First-principles data

amorphous Al2O3 on amorphous InGaZnO4, Ga atom (bonded to 4 O at 1.79 to 1.88 Å; 3.1 Å from the defect's centre; 0.3 Å into the amorphous InGaZnO4 from the interface) at an O vacancy with added H (charge +3; 2.1 Å into the amorphous InGaZnO4 from the interface) in a stack by PBEsol ΔSCF on HSE06 geometries (remark: atoms' shifts narrowly missed their lab check; one small model of the interface; includes a wider rearrangement of the stack; an unsure alignment; atoms move off their sites; the passivant doesn't stay bonded at the defect) -> Ga 2p XPS peak shift toward higher binding energy from the average position inside the amorphous InGaZnO4 before the defect is introduced 0.47 eV, Ga 2p initial-state shift with respect to the average binding energy in the interior of the amorphous InGaZnO4 without the defect 0.25 eV, core-hole relaxation contribution to the Ga 2p chemical shift vs. the defect-free a-InGaZnO4 interior average 0.22 eV
AlN (aluminum nitride), substitutional carbon impurity at the aluminum site (C_Al), net magnetization 0 μB (q = +1), 1 μB (q = 0) by HSE06 -> (1+/0) defect level above the top of the valence band 3.91 eV, donor ionization energy (1+/0) 1.69 eV
amorphous SiO2 film on amorphous InGaZnO4, Zn atom (bonded to 4 O at 1.93 to 2.18 Å; 5.1 Å from the defect's centre; 2.1 Å into the amorphous SiO2 from the interface) at an O vacancy with added H (charge +3; 3.0 Å into the amorphous InGaZnO4 from the interface) in a stack by r2SCAN ΔSCF on HSE06 geometries (remark: atoms' shifts narrowly missed their lab check; one small model of the interface; includes a wider rearrangement of the stack; an unsure alignment; atoms move off their sites; the passivant doesn't stay bonded at the defect; a final state kept from drawing electrons into an empty level) -> Zn 2p BE shift vs. the same atom without the defect 2.70 eV
transition state of the gas-phase protolysis NbH3Cp2 + HCl → NbH2Cp2Cl + H2, on the singlet potential energy surface by ωB97X-D3(BJ) -> imaginary frequency magnitude 486 cm^-1, length of the extra niobium-hydrogen bond connecting the two reaction partners 2.54 Å, Mayer bond order of the extra niobium–hydrogen bond connecting the two reactant fragments 0.15, overall charge on the first reactant's atoms by Hirshfeld (stockholder) partitioning 0.52 e
amorphous phase of In-Ga-Zn-O with 1:1:2 cation stoichiometry, Zn atom (bonded to 3 O; 3.58 Å from the defect) at an O vacancy (charge 0; the missing O was bonded to 2 Ga and 1 Zn; nearest metals Ga at 1.5 Å, Ga at 1.7 Å, Zn at 2.0 Å, Zn at 3.5 Å and Ga at 3.6 Å) by r2SCAN (remark: not checked against measurements; a learned potential made the glass; with the core hole its sign may differ) -> initial-state Zn 1s core-level binding energy shift relative to the Zn average in the defect-free film 0.58 eV, initial-state chemical shift of the Zn 1s XPS binding energy from the same atom's defect-free value 0.02 eV
BAs (F-43m) with a substitutional tin concentration of 1.1×10²¹ cm⁻³ (3.12% of the boron sublattice), neutral dopants in a periodic supercell, undoped r2SCAN lattice parameters, without SOC by TASK on r2SCAN geometries (remark: not checked against measurements) -> EF − EC 0.281 eV
InGaZnO4 (IGZO) in P2/m, complex of a substitutional tungsten impurity at the indium site and antisite zinc on the gallium sublattice (W_In–Zn_Ga), with an ordered cation distribution, In sublattice site surrounded by 6 O at 2.19 Å on average, net spin moment 0 μB when the charge is +2 and 1 μB when it is +1 by HISS (remark: such values missed their lab check) -> E(q = +2, Req of q = +1) − E(q = +2, Req of q = +2) 1.21 eV, Huang-Rhys parameter for charge state +2, from the relaxed geometry of charge state +1 57, ħω_eff, charge state q = +2, along the +2/+1 configuration coordinate 18 meV, E(q = +1, Req of q = +2) − E(q = +1, Req of q = +1) 1.34 eV, Huang-Rhys parameter for charge state +1, from the relaxed geometry of charge state +2 65, ħω_eff, charge state q = +1, along the +2/+1 configuration coordinate 17 meV
4H-silicon carbide, complex of antisite carbon on the silicon sublattice and a substitutional fluorine impurity at the carbon site (C_Si–F_C), 4H polytype, charge +2, spin 1/2, on the hexagonal site of Si and the quasi-cubic site of C, about Cs symmetry, nucleus: F with 2 Si at 1.89 Å, part of the defect, 2.7 Å from the atom with the most spin by HSE06 -> atomic spin population (Voronoi partitioning) 0.026 electrons, s-orbital spin population in the atom's PAW sphere 0.004 electrons, atomic p spin population ρp (PAW sphere) 0.001 electrons
added Rh atom in a-Al2SiO5, in charge state +1, EF = (E_VBM + E_CBM)/2, averaged over the most favourable site per cell by r2SCAN (remark: not checked against measurements; a learned potential made the glass) -> solution energy referenced to bulk Rh 2.78 eV, formation energy with μ_Rh set to the energy of an isolated Rh atom -2.63 eV
bare Pt(111), ordered monolayer of the alcohol C10H5F17O (R-OH → RO* + ½ H2, R = 1H,1H,2H,2H-perfluorodecyl), 3.75 molecules per nm², 1 per cell by rev-vdW-DF2 (remark: this kind of calculation missed its lab check; such changes were mostly too negative) -> work function shift ΔΦ on coating 0.24 eV
Co (cobalt) in P63/mmc, (40-41) surface plane, unreconstructed stepped surface, (10-10) terraces with closely spaced top two planes, edge termination second lowest in PBEsol energy, with 6-fold coordinated Co as its least coordinated atom by PBEsol (remark: not checked against measurements) -> electron work function 4.62 eV; vs expt.: Co (phase not stated): work function = 5 eV (clean surface in vacuum)
bulk solid phase of SnO2 in P42/mnm, etch reaction SnO2(s) + 4 CH3SH(g) → Sn(SCH3)4(g) + 2 H2O(g) by RPBE//r2SCAN+rVV10 (remark: only r2SCAN+rVV10 has a lab check's verdict) -> overall reaction energy per atom removed -0.72 eV
grain-boundary diffusion of Hf along the Σ11 (113)[1-10] symmetric tilt boundary of fcc Rh by RPBE (remark: the same calculation in r2SCAN missed its lab check) -> substitutional hafnium energy relative to the most stable hafnium state there 0.00 eV, energy of the Hf–vacancy complex on Rh sites above the most stable Hf configuration there 0.92 eV
F- and NH-terminated amorphous Si3N4 (4.3 and 4.3 per nm², respectively), C atom (bonded to 3 H and Al; one of 3 alike) of intact adsorbed AlMe3, surface coverage 0.86 nm⁻² by PBEsol ΔSCF on r2SCAN+rVV10 geometries (remark: its lab check passed, but had no case like this; one small patch, and a learned potential made the glass; the surface is metastable, as it has a lower form) -> binding energy Eb of the carbon 1s level with respect to the vacuum level of the surface without adsorbates (calibrated to one measured line) 287.58 eV
2H-phase MoS2 (P63/mmc) with 3.12% V-for-Mo substitution (dopant concentration 5.8×10²⁰ cm⁻³), non-SOC calculation, bulk layered phase, ordered array of charge-neutral dopants, undoped lattice constants from r2SCAN+rVV10 by HSE06 on r2SCAN+rVV10 geometries (remark: not checked against measurements) -> Fermi energy below the valence band edge for jellium doping of the pure host to the same hole density 0.356 eV
transition state of the gas-phase protolysis Si(CH3)3(N(CH3)2) + CH3C(O)OH → Si(CH3)3(OC(CH3)(O)) + HN(CH3)2, on the singlet potential energy surface by ωB97X-D3(BJ) -> distance between the Si and N atoms of the bond being broken 2.07 Å, bond order (Mayer) of the Si–N bond undergoing cleavage 0.58, distance between the H and O atoms of the bond being broken 1.74 Å, bond order (Mayer) of the H–O bond undergoing cleavage 0.16, forming Si–O bond length 1.88 Å, Mayer bond index for the forming Si-O bond 0.67
amorphous phase of In-Ga-Zn-O with 2:1:2 cation stoichiometry, Zn atom (bonded to 4 O; 3.81 Å from the defect) at an O vacancy holding one H (charge +1; as H on metal; the missing O was bonded to 1 In, 1 Ga and 1 Zn; nearest metals Ga at 1.9 Å, Zn at 2.2 Å, Zn at 2.7 Å, In at 3.0 Å and Ga at 3.7 Å) by r2SCAN (remark: not checked against measurements; a learned potential made the glass; without the cell's charged background, about 0.2 eV higher per unit of positive charge; with the core hole its sign may differ) -> initial-state Zn 1s core-level binding energy shift relative to the Zn average in the defect-free film -0.05 eV, initial-state chemical shift of the Zn 1s XPS binding energy from the same atom's defect-free value 0.06 eV
amorphous phase of In-Ga-Zn-O with 1:2:1 cation stoichiometry, Zn atom (bonded to 4 O at 1.96 to 2.17 Å), pristine, quenched model 5 by r2SCAN with semicore states (remark: such values missed their lab check; a learned potential made the glass) -> ⁶⁷Zn quadrupolar coupling constant C_Q -21.9 MHz
zinc-blende AlAs in F-43m, vacancy of As, net spin 1 μB at charge +2 and 0 μB at charge +1 by r2SCAN (remark: one charge is never the lowest (negative U); such barriers missed their lab check, and real ones can be far lower) -> classical thermal barrier for hole capture from the 1D configuration-coordinate model, starting charge state +1 0.16 eV
aqueous cleavage of the Si-Si bond of SiH2-Si on an edge of a ten-atom cage cut from silicon and capped with H, as on a (100) face (a cluster model of silicon) by acid hydrolysis with H3O⁺, reactants plus 3 explicit H2O, etchant conc. 1 M, direct non-adduct route by ωB97M-V/SMD//B3LYP-D4 (remark: this method missed its lab check; probably too high, as the hydronium must stay beside the bond) -> largest free energy barrier at 25 °C measured from the reactants or any preceding minimum 170.2 kJ mol⁻¹, base-10 logarithm of the per-bond Eyring rate in s⁻¹ at 25 °C and an etchant concentration of 1 mol L⁻¹ -17.0, decimal logarithm of the second-order Eyring rate coefficient per bond in dm³ mol⁻¹ s⁻¹ at 25 °C and infinite dilution -17.0
NbN (niobium nitride) in P-6m2, vacancy-assisted iridium migration, substitutional on the N site, paired with a N vacancy, chemical potentials limited by the elemental phases or spontaneous vacancy formation, competing compounds neglected by PBEsol on r2SCAN geometries (remark: the same calculation in r2SCAN missed its lab check; diffusion in real samples may be far faster) -> Q with thermal equilibrium vacancies (Nb-rich limit) 4.09 eV, Q with thermal equilibrium vacancies (N-rich limit) 6.75 eV
hexagonal lanthanum oxide, complex of a substitutional germanium impurity at the lanthanum site and a substitutional nitrogen impurity at the oxygen site (Ge_La–N_O), charge +3, spin 1/2, on the O site with 4 La at a mean 2.39 Å, about C1 symmetry, nucleus: La with 7 O at 2.30 to 2.82 Å, 3.64 Å from the atom with the most spin by HSE06 -> atomic spin population (Voronoi partitioning) 0.003 electrons, atomic p spin population ρp (PAW sphere) 0.001 electrons, f-projected spin magnetization within the atom's PAW sphere 0.001 electrons
shorted FeCAP made of (001)-oriented Pca21 HfO2 and W(110) electrodes, 8 cation planes thick, bcc W strained to fit the film, abrupt single-domain model, polarization counted from cubic fluorite, with 1/2 O removed for each outermost cation at its top interface, polarized away from the top interface by RPBE on r2SCAN+rVV10 geometries (remark: not checked against measurements; includes any change in the interface's reconstruction) -> energy relative to the stoichiometric interface (O2 reference at 0 K, uncorrected) 3.56 eV per O removed
amorphous Al2O3 with 7.2 F per nm², surface Al atom (bonded to F and 4 O, and to As of the adsorbate; 1.8 Å below the adsorbate-free surface's top heavy atom) beside intact adsorbed AsH3, coverage 0.90 per nm² by r2SCAN on r2SCAN+rVV10 geometries (remark: one small patch, and a learned potential made the glass; the surface is metastable, as it has a lower form) -> ground-state partial charge on Al from Bader analysis 2.50 e, q_Bader(Al) with the core hole (hole charge included) 2.81 e
the gas-phase dissociation V(NtBu)Br3⁺ → VBr3⁺ + NtBu by ωB97M-V//ωB97X-D3(BJ) (remark: not checked against measurements; the double hybrid and the other functionals disagree) -> fragmentation energy at 0 K 3.20 eV
aqueous [MoO2(C6H4O2)(C6H5O2)(H2O)]⁻, distorted octahedral, singlet, ligand bound by 3 phenolic O, protonated at phenolic O; ligand, in any protonation state: catecholate by B3LYP-D4/C-PCM with no outer waters -> bond length r(O-H) at the H bearing the most positive charge 0.970 Å, E_ZPE 569.7 kJ mol⁻¹, molybdenum coordination number (CN) 6
bare θ-TaN(0001), ending in Ta, surface Ta atom (bonded to 3 N, and to Cl of the adsorbate; level with the adsorbate-free surface's top heavy atom; one of 5 alike) beside reacted HfCl4 (split into Cl2Hf (on Ta) and 2 × Cl (on Ta)), coverage 1.12 per nm² by r2SCAN+rVV10 (remark: the surface is metastable, as it has a lower form; other products may be lower) -> minimum Ta–N bond length 2.22 Å, maximum Ta–N bond length 2.27 Å, Ta–Cl(ads) bond length 2.49 Å
CH3CH2CH2CH3* → CH3CH2CH2CH2* + H* on the Al-terminated Ni2Al3(10-11) surface by harmonic transition-state theory on RPBE//rev-vdW-DF2 (remark: the reactant is unbound in this method, so this means little) -> log10 of the forward rate constant in s⁻¹ at 200 °C 1.1, log10 of the forward rate constant in s⁻¹ at 300 °C 2.9, log10 of the forward rate constant in s⁻¹ at 400 °C 4.3
HfO2:(La,V) in the polar Pca2₁ phase, on 3.12% and 3.12% of cation sites respectively, zero stress, one Hf30LaVO64 special quasirandom structure (SQS) by HSE06 -> mean static k value at fixed strain 24.0, static dielectric constant along the long a axis at fixed strain 20.0, low-frequency dielectric constant along [010], clamped cell 26.8, polar-axis (c) static dielectric constant, strain-clamped 25.3
a-SiO2 with 4.1 F atoms/nm², etch step (*O)SiF3 + H2O(g) → *OH + SiF3(OH)(g) (H2O breaking the last Si-O back bond; once the site has reacted with 2 HF), initial d(Si-F) = 1.56, 1.57, 1.57 Å and d(Si-O) = 1.60 Å at the reacting Si, 1.60 Å bond broken, cell area 1.45 nm² by r2SCAN+rVV10 (remark: one patch of a glass that a learned potential made; one site of one small amorphous model; the surface is metastable, as it has a lower form) -> out-of-plane dipole change per cell at the transition state (relative to the surface before reaction, positive outwards) 0.31 e Å, change in perpendicular dipole moment per cell from the starting surface to the end of the step (positive towards the vacuum, any evolved gas removed) 0.16 e Å
GaN (gallium nitride), complex of a substitutional calcium impurity at the gallium site and a substitutional manganese impurity at the gallium site (Ca_Ga–Mn_Ga), net magnetization 4 μB (q = -1), 5 μB (q = -2) by DD-r2SCAN (remark: the pair isn't bound at some charges; such values missed their lab check) -> free-to-bound emission linewidth at 0 K (hole capture in charge state -2) 0.44 eV
zinc-blende GeSi in F-43m, substitutional cadmium impurity at the silicon site (Cd_Si), modeled as ordered, q = -2 defects at 1E20/cm³, no phonon scattering by electrons or holes by HSE06 (partly with r2SCAN force constants) + T-matrix and Boltzmann transport (remark: the same calculation in r2SCAN missed its lab check on dopants that give free carriers; the real, disordered material conducts heat much less well) -> average defect scattering rate of 0.5 THz phonons from mass contrast alone 0.013 ns⁻¹, average defect scattering rate of 1 THz phonons from mass contrast alone 0.25 ns⁻¹, average defect scattering rate of 1.5 THz phonons from mass contrast alone 1.9 ns⁻¹, average defect scattering rate of 2 THz phonons from mass contrast alone 14 ns⁻¹, average defect scattering rate of 3 THz phonons from mass contrast alone 50 ns⁻¹, average defect scattering rate of 4 THz phonons from mass contrast alone 23 ns⁻¹